Calculated properties

At the DFT-r2SCAN level, a (10-10)-oriented film of AlGa2Zr6 (thickness t ≈ 13 Å (ordered-cell indices), Zn substitution at the outermost Ga sites) shows a work function of 3.6 eV.

According to DFT-r2SCAN, Ru_i⁰ in Ni3Pd2Ru3Ge8 in Pm (32-atom supercell) has a density of states within about 0.4 eV of the Fermi level of 0.351 states/eV per atom.

According to PET-OMat-S (machine-learned potential), Sb_As (site 3 of 4) in Al5In2P3As4 in R3m (sublattice concentration 1/12) has a substitution energy of 0.7 eV.

At the DFT-HSE06 level, the (11-20) surface of Ti2CSb in R-3m (8.0 Å film) shows a work function of 4.0 eV.

At the DFT-r2SCAN level, a (010)-oriented AlIn2BSb4 surface in Cm (6.4 Å thick layer) shows a mean distance to the nearest neighbour of 2.511 Å, a distance between the film's outermost nuclei of 5.257 Å and a shortest distance between two atoms of 2.254 Å.

At the DFT-HSE06 level, the (010) surface of AcHO2 in P21/m (12.2 Å film) shows an electron affinity of 0.9 eV.

At the r²SCAN+D3(BJ) level, P_Te (next to 1 Cd and 3 Hg) in ordered Cd0.75Hg0.25S0.5Te0.5 in R3m (sublattice concentration 1/8) (remark: doubtful: the moment doesn't fit the electron count, so bands are partly filled on this k-mesh) shows a calculated gap between filled and empty levels of 0.000 eV.

According to DFT-HSE06, V_Fe⁰ (site 1 of 2) in GaFe6Ge in P-6m2 (24-atom supercell) has a density of states within about 0.4 eV of the Fermi level of 0.356 states/eV per atom, a spin polarisation near the Fermi level of -35.41 %, a net spin moment of the cell of 46.28 μB and a largest spin moment on one atom of 2.958 μB.

According to WC, the (10-10) surface of Sr2Ni4GeSi in P-3m1 (10.5 Å film) has a work function of 2.7 eV.

According to PET-OMat-S (machine-learned potential), a (010)-oriented ordered Mg0.5Hg0.5S surface in Pna21 (12.2 Å thick layer) has a surface energy of 0.3 J/m2.

According to rev-vdW-DF2, Sr3CaPd4Cu2Ge6 in Cm (remark: doubtful: it includes the strain energy of another functional's geometry) has an energy of mixing from Ca2Pd2CuGe3 and Sr2Pd2CuGe3 in the Amm2 structure of 1.025 meV/atom.

At the DFT-PBEsol level, N_i⁰ in InSc2N3 in Pmmm (24-atom supercell) (remark: doubtful: the moment doesn't fit the electron count, so bands are partly filled on this k-mesh) shows a net spin moment of the cell of 0.794 μB and a largest spin moment on one atom of 0.133 μB.